When monoclinic (P21/c) HfO2 with Cr on 12.5% of the cation sites and compensating vacancies on 3.12% of the O sites (stress-free, one quasi-random Hf28Cr4O62 cell) is calculated with HSE06, the average low-frequency dielectric constant at constant strain is 16.3, the minimum principal value of the static relative permittivity tensor at fixed strain is 14.1, the middle eigenvalue of the static dielectric tensor at fixed strain is 16.8 and the highest principal component of the static clamped-strain permittivity is 17.9.
We ran r2SCAN+rVV10 on the reaction O-H* + O-AlMe2* → (O)2AlMe* + CH4 (later ligand exchange; following O-H* + AlMe3 → O-AlMe2* + CH4; the grafted Al is bonded to one O and one OH of the surface) on amorphous SiO2 with 4.1 OH/nm² (lateral cell area of 1.45 nm²) (remark: one patch of a glass that a learned potential made) and found that its d(H–C) at the TS (bond formed) is 1.69 Å, its d(O–H) at the TS (bond cleaved) is 1.06 Å, its d(Al–C) at the TS (bond cleaved) is 2.06 Å and its lower bound on the imaginary frequency of the transition state is 288 1/cm.
We ran r2SCAN-D4//ωB97X-D3(BJ) on the gas-phase ion-pair formation e⁻ + SiMe2F → SiMeF⁺ + CH3⁻ + e⁻ (remark: not checked against measurements) and found that its 0 K thermochemical limit for the reaction is 11.14 eV.
When the reaction O-H* + Ru(acac)2(CO)2 → O-Ru(acac)(CO)2* + Hacac (Ru(acac)2(CO)2 = bis(acetylacetonato)dicarbonylruthenium) on amorphous WO3 with an OH density of 4.1 nm⁻², as a model of native W oxide (A = 1.46 nm², P = 10 Pa) is calculated with transition-state theory on r2SCAN+rVV10 (remark: this method missed its lab check on sticking probabilities; a higher saddle may lie on the way; one patch of a glass that a learned potential made; the saddle covers only part of the step), the log₁₀ of the net reaction rate per surface site (s⁻¹) at 150 °C, side reactions ignored is 0.2, the log₁₀ of the net reaction rate per surface site (s⁻¹) at 250 °C, side reactions ignored is -0.5, the log₁₀ of the net reaction rate per surface site (s⁻¹) at 350 °C, side reactions ignored is -0.9 and the log₁₀ of the net reaction rate per surface site (s⁻¹) at 450 °C, side reactions ignored is -1.1.
When an O atom (bonded to 2 In and 1 Zn; 3.69 Å from the defect) at an O vacancy (charge 0; the missing O was bonded to 2 In and 1 Ga; nearest metals In at 1.0 Å, In at 2.2 Å, Ga at 2.9 Å, Ga at 3.4 Å and Zn at 3.7 Å) in a-InGaZnO4 model prepared by cooling at 270 K/ps is calculated with r2SCAN (remark: not checked against measurements; a learned potential made the glass; the structure isn't a minimum in HSE06; with the core hole its sign may differ), the ΔE_B(O 1s, initial state) with respect to the pristine-film O average is -0.44 eV and the change in the atom's initial-state O 1s binding energy on introducing the defect is -0.06 eV.
When the reaction CCHCHCHCC* → CHCHCHC* + C2* on Al-terminated RuAl(100) is calculated with harmonic transition-state theory on rev-vdW-DF2 (remark: this method missed its lab check on barriers), the log10(k_1/s⁻¹), forward step, T = 200 °C is 4.9, the log10(k_1/s⁻¹), forward step, T = 300 °C is 6.5, the log10(k_1/s⁻¹), forward step, T = 400 °C is 7.6 and the log10 of the reverse rate constant in s⁻¹ at 300 °C, per site at unit coverages is 10.2.
We ran PBEsol on polar Pca2₁ HfO2 with cation-site fractions of 9.38% Sc and 9.38% P (fully relaxed (zero stress), one Hf26Sc3P3O64 SQS realization, single ferroelectric domain, Voigt axes 1 ∥ long lattice vector and 3 ∥ P counted from fluorite) (remark: not checked against measurements; functionals disagree widely) and found that its 33 component of the piezoelectric stress tensor e is -0.49 C m⁻².
We ran PBE0-D3(BJ)//ωB97X-D3(BJ) on the gas-phase dissociative electron attachment e⁻ + MoMe(CO)2 → Mo(CO)2⁻ + CH3 (remark: not checked against measurements) and found that its 0 K thermochemical limit for the reaction is 1.25 eV.
When aqueous [ZrF(OH)3(H2O)2] (octahedral, singlet) is calculated with ωB97M-V/SMD//B3LYP-D4 with 12 explicit outer waters, the total IAO charge on the outer water molecules is 0.02 e.
We ran r2SCAN on Co substituting for Ni at the Σ3 (112)[1-10] symmetric tilt grain boundary in CsCl-type NiAl (most stable site, one solute atom per 0.80 nm²) and found that its distance between the cobalt solute and its closest aluminum neighbor is 2.44 Å, its distance between the cobalt solute and its closest nickel neighbor is 2.85 Å, its Hirshfeld magnetic moment of the Co solute is 1.09 Bohr magnetons and its site volume of the Co solute from Voronoi tessellation is 11.7 Å³.
We ran PBE0-D3(BJ)//ωB97X-D3(BJ) on dissociative ionization of gas-phase NbFCl4 by electron impact to give NbFCl3⁺ + Cl + 2e⁻ (remark: not checked against measurements) and found that its 0 K thermochemical limit for the reaction is 10.93 eV.
We ran HSE06 on r2SCAN geometries on an O atom (neighbours Zn at 1.95 Å (which has 4 O), Zn at 1.98 Å (4 O), Zn at 1.98 Å (4 O), In at 2.24 Å (4 O); 3.75 Å from the defect) at an O vacancy (charge +1; the missing O was bonded to 2 In and 1 Ga; nearest metals In at 2.1 Å, Ga at 2.5 Å, In at 2.6 Å, Zn at 3.1 Å and In at 4.0 Å) in amorphous InGaZnO_x (In/Ga/Zn molar ratio 1/1/2) (remark: a learned potential made the glass; this form is never the stable one in HSE06) and found that its s-projected atomic spin population (PAW sphere) is 0.008 electrons and its atomic p spin population (PAW sphere) is 0.070 electrons.
When the gas-phase reaction LaCp2(OEt) → LaCp2 + OEt is calculated with a collision-limit estimate on CCSD(T)//PBE0-D3(BJ) (remark: not checked against measurements; a large T1 diagnostic), the log10 k_∞ (s⁻¹), upper bound, 200 °C is -34.8, the log10 k_∞ (s⁻¹), upper bound, 300 °C is -25.5 and the log10 k_∞ (s⁻¹), upper bound, 400 °C is -19.0.
We ran scalar-relativistic Hartree-Fock on an isolated neutral Kr–Mo atom pair (lowest electronic state found, head-on collision, vs. center-of-mass energy) (remark: not checked against measurements) and found that its apsis of the collision at 1 eV is 2.595 Å, its apsis of the collision at 3 eV is 2.203 Å, its apsis of the collision at 10 eV is 1.836 Å, its apsis of the collision at 30 eV is 1.505 Å, its apsis of the collision at 100 eV is 1.178 Å and its apsis of the collision at 300 eV is 0.905 Å.
When CH2C(O)CHC(C)O adsorbed on Ru(10-11) is calculated with optB88-vdW//rev-vdW-DF2 (remark: the same calculation in rev-vdW-DF2 missed its lab check), the formation energy relative to CH4(g), H2O(g) and H2(g) is 4.40 eV.
When adsorbed CH3CHC on Mo(321) is calculated with RPBE//rev-vdW-DF2 (remark: the same calculation in rev-vdW-DF2 missed its lab check), the reaction energy of formation from gaseous CH4 and gaseous H2 is 2.81 eV.
When an ordered monolayer of the alcohol C8H18O (R-OH → RO* + H*, R = octyl, H* on a surface anion) on bare α-Al2O3(0001) (5.11 molecules per nm², 1 per cell) is calculated with rev-vdW-DF2 (remark: this kind of calculation missed its lab check), the z_max(molecules) − z_max(uncoated surface), excluding H atoms is 11.6 Å.
When Si on Ga's site next to a vacancy of Ga in wurtzite GaN [P63mc] (charge +1, spin 3/2, about C1 symmetry, nucleus: Ga with 4 N at 1.93 to 1.94 Å, 1.94 Å from the atom with the most spin) is calculated with PBEsol on HSE06 geometries (remark: a state with opposed spins is lower; the ground state is unsure), the C_Q(⁶⁹Ga) is 7.91 MHz and the Voronoi spin population of the atom is 0.001 electrons.
When gaseous TiF2(OH) (name: difluoro(hydroxo)titanium) is calculated with binary-encounter-Bethe (BEB) theory on Hartree-Fock orbitals with an ωB97M-V threshold (remark: not checked against measurements; Hartree-Fock's electronic state may differ from DFT's), the peak value of the total electron ionisation cross-section Q_ion is 6.63 Å² and the electron energy E_max at peak ionization cross section is 111 eV.
We ran DD-RSH-CAM on W on Pb's site in tetragonal PbTiO3 [P4mm] and found that its zero-phonon line (ZPL) for electron capture at q = +3 is 1.95 eV, its Franck–Condon shift for electron capture at charge +3 is 1.44 eV, its average vibrational quantum for electron capture by a centre of charge +3 is 39 meV and its classical NMP barrier (e⁻ capture, initial charge state +3) is 0.04 eV.
We ran PBEsol on the (243) surface of Ir [Fm-3m] (unreconstructed, vicinal to (111)) (remark: not checked against measurements) and found that its work function φ is 5.29 eV. As measured, Ir (fcc, Fm-3m) has a work function of 5.27 eV (298 K).
When the gas-phase dissociative electron attachment e⁻ + EtSH → CH3CH2S⁻ + H (parent molecule: ethanethiol) is calculated with B2GP-PLYP-D3(BJ)//ωB97X-D3(BJ) (remark: not checked against measurements), the 0 K thermochemical limit for the reaction is 1.75 eV.
We ran PBE0-D3(BJ)//ωB97X-D3(BJ) on the gas-phase dissociation PtHMe3 → PtHMe2 + CH3 (remark: not checked against measurements) and found that its BDE at 0 K is 1.77 eV.
We ran HSE06 on a defect pair of the O vacancy and a substitutional La impurity at the Hf site in baddeleyite-type hafnium oxide (3-coordinate O site, mean O–Hf bond length 2.08 Å, spin-only moments 0 μB (charge -1) and 1 μB (charge -2)) (remark: the host also self-traps holes; such values missed their lab check) and found that its full width at half maximum of the emission band at 0 K for hole capture at charge -2 is 0.48 eV.
When the reaction Si-CH3 + H2O → Si-OH + CH4 of one molecule with one Si-CH3 bond in Si27C18O45H54 supercell representing low-k OSG (SiCOH) with 2 terminal methyls per 3 Si (product configuration for scission of one 1.84 Å bond selected as typical, originally with 3 O and 1 C on the attacked Si and 3 H and 1 Si on the outgoing C, whose other bonds lay at 110°, 111° and 111° to it) is calculated with r2SCAN+rVV10 (remark: the glass is a bond-switching model), the r(Si_attacked–O_molecule) is 1.63 Å.
When the band of the bend of H bonded to two Ge (mixed with the bend of GeH bonded to two Ge; the higher in wavenumber of 2 such; one mode per cell) at the reacting site after the step H* + H* → H2(g) (with both atoms from the first of two neighbouring top atoms that aren't dimerised (GeH-H and GeH-H); each site atom also has an outer H) on (2×1) phase of H-covered Ge(001) (A_cell = 2.6 nm²) is calculated with rev-vdW-DF2 (remark: the product may have lower forms), the harm. freq. is 700 1/cm.
We ran DD-r2SCAN on Co in an interstitial position in zinc blende Si0.5Ge0.5 [F-43m, cubic] (ordered alloy, total magnetic moment 2 μB for q = +1 and 3 μB for q = 0) (remark: such barriers missed their lab check, and real ones can be far lower) and found that its classical barrier to electron trapping by the defect in charge state +1, from configuration-coordinate curves is 1.00 eV and its Marcus activation energy for electron capture by the defect in charge state +1 is 0.48 eV.
We ran r2SCAN+rVV10 on ZrCl4 adsorbed on TiN(111) terminated by a complete O layer on the sites of the next N layer (molecularly adsorbed at 1.08 per nm²) (remark: an idealized termination; at best metastable, as a reacted form is lower in r2SCAN+rVV10) and found that its q_ads (Bader, net) is 0.02 e and its ΔΦ_ads is 0.10 eV.
When the recoil ejection of SiF from the surface of F-Si(100)(2×1) with one Si-F bond on each dimer atom (kick 25° from the outward normal at a random open azimuth to the group SiF as a whole, which has 3 Si-Si bonds to the surface and whose Si lies 1.51 Å below the highest atom, 1.18 nm² cell at 0 K) is calculated with r2SCAN (remark: on a coarse k-mesh that may miss the band edges), the theoretical energy gap of the slab prior to the recoil event is 1.44 eV.
When an isolated pair of neutral O and Hf atoms (lowest electronic state found, relative to the separate atoms) is calculated with scalar-relativistic ωB97M-V (remark: not checked against measurements), the interatomic potential at 0.5 Å is 844.6 eV, the interatomic potential at 0.6 Å is 460.5 eV and the interatomic potential at 0.7 Å is 254.7 eV.
We ran r2SCAN-D4//ωB97X-D3(BJ) on the gas-phase dissociative ionization e⁻ + CuCl(py) → Cu(py) + Cl⁺ + 2 e⁻ (py: pyridine) (remark: not checked against measurements) and found that its 0 K thermochemical limit for the reaction is 18.12 eV.
When interstitial W in YAG (Y3Al5O12) [Ia-3d] is calculated with HSE06 (remark: a lower state may be missing; spin-orbit coupling matters here, and is left out; less sure for a partly filled d or f shell; the host's gap may be too narrow; this method missed its lab check), the charge-state transition level (+2/0) referenced to the VBM is 4.96 eV and the charge-state transition level (+2/0) under the CBM is 1.33 eV.